Simulation summary

[transition-state theory on optB88-vdW//r2SCAN+rVV10] methylated amorphous SiO2 (a model of SiOCH), with 2.8 Si-CH3 and 1.4 OH per nm², carrying the product of O-H* + Ru(dmbd)(CO)3 → O-Ru(CO)3(dmbd·H)*, reaction Ru(CO)3(dmbd·H)* + H2 → Ru(CO)2(dmbd·H)(H2)* + CO, 1.45 nm² cell, gas at 10 Pa (remark: not checked against measurements; one patch of a glass that a learned potential made; the ligand could probably leave far faster unaided; the saddle may be that of another motion; the slab may have a lower form; with estimated vibrations): log10 of net reaction events per site per second at 150 °C, disregarding competing reactions = -12.2, log10 of net reaction events per site per second at 250 °C, disregarding competing reactions = -9.1, log10 of net reaction events per site per second at 350 °C, disregarding competing reactions = -7.0, log10 of net reaction events per site per second at 450 °C, disregarding competing reactions = -5.5
[transition-state theory on r2SCAN+rVV10] non-crystalline Si3N4 with 4.3 surface NH2 and 4.3 surface NH per square nanometer, reaction [C5H7O2]* + HfCp2Cl2 → Cl* + [C5H7O2]Hf(C5H5)2Cl (HfCp2Cl2 = dichlorobis(cyclopentadienyl)hafnium) at a full inhibitor layer of acetylacetone (enol) (bound by Hacac + NH2* → C5H7O2* + NH3; 3.4 per nm²), 1.16 nm² cell, gas at 10 Pa (remark: not checked against measurements; from a constrained structure, not a true saddle; its edge-sharing tetrahedra may be unusually reactive; one patch of a glass that a learned potential made; the final products' energy is unknown; the slab has a lower form; with estimated vibrations): log10 of net reaction events per site per second at 150 °C, disregarding competing reactions = -62.9, log10 of net reaction events per site per second at 250 °C, disregarding competing reactions = -51.3, log10 of net reaction events per site per second at 350 °C, disregarding competing reactions = -43.5
[transition-state theory on r2SCAN+rVV10] bare W(110) slab, reaction [S]* + Mo(C6H6)2 → [S]Mo(C6H6)* + C6H6 at a full inhibitor layer of butanethiol (bound by BuSH → C4H9* + S* + ½ H2; 2.7 per nm²), 1.48 nm² cell, gas at 10 Pa (remark: not checked against measurements; a structure isn't fully relaxed; an unconfirmed saddle; with estimated vibrations): log10 of net reaction events per site per second at 150 °C, disregarding competing reactions = -18.4, log10 of net reaction events per site per second at 250 °C, disregarding competing reactions = -15.0, log10 of net reaction events per site per second at 350 °C, disregarding competing reactions = -12.7
[transition-state theory on r2SCAN+rVV10] bare Ru(0001) slab, reaction Ru(tmm)(CO)3 → Ru(tmm)(CO)2* + CO* (Ru(tmm)(CO)3 = tricarbonyl(trimethylenemethane)ruthenium) at a full inhibitor layer of trichloro(propyl)silane (bound by Si(nPr)Cl3 → SiC3H7Cl* + 2 Cl*; 1.3 per nm²), 1.57 nm² cell, gas at 10 Pa (remark: not checked against measurements; a higher saddle may lie on the way; the inhibitors move aside, over an unknown barrier; with estimated vibrations): log10 of net reaction events per site per second at 150 °C, disregarding competing reactions = 4.2, log10 of net reaction events per site per second at 250 °C, disregarding competing reactions = 4.2, log10 of net reaction events per site per second at 350 °C, disregarding competing reactions = 4.1